According to GGA-PBEsol, N on Ge's site next to Sn on Ge's site in diamond-cubic Ge in Fd-3m (at the measured lattice, charge -1, Cs symmetry) (remark: the structure may be metastable in r2SCAN) has a mean N–Ge distance over 2 neighbors of the defect N atom in a 64-site cell with one k-point of 1.915 Å.